initially clean α-Al2O3(1-102) surface with 4.1 O atoms per nm² each replaced by 2 Cl, 1.22 nm² supercell / r2SCAN+rVV10 (remark: a rebuilt layer, which a real surface needn't reach; from a provisional projection) / mean Cl-Al ICOHP (added Cl bonded to 2 Al) -4.51 eV / mean Cl-Al bond order ICOBI (added Cl bonded to 2 Al) 0.51